{"compound": "ordered Ba0.5Sr0.5Sc2S2Se2", "space_group": "C222, orthorhombic", "method": "PET-OMAD-S (machine-learned potential)", "volume [Å^3/atom]": 27.7}